## Li7Mn5O12 [P-1]
r2SCAN+U results
manganese 3d occupation number per atom: 4.9
centre of gravity of the occupied Mn 3d states with respect to the top of the valence band: -4.13 eV
oxygen 2p occupation number per atom: 5.1
centre of gravity of the occupied O 2p states with respect to the top of the valence band: -3.53 eV